First-principles data

[r2SCAN] InGaZnO4 with an amorphous structure, Zn atom (bonded to 3 O and 1 H; to 4 O without the defect; 1.75 Å from the defect) at an O vacancy holding one H (charge -1; as H on metal; the missing O was bonded to 1 In and 3 Zn; nearest metals Zn at 1.7 Å, Zn at 1.9 Å, Zn at 2.6 Å, In at 3.1 Å and Ga at 3.3 Å) (remark: such values missed their lab check; a learned potential made the glass; metals trap two of the electrons, and in HSE06 such forms are almost never as stable as charge +1): C_Q(⁶⁷Zn) = 23.8 MHz, ηQ = 0.33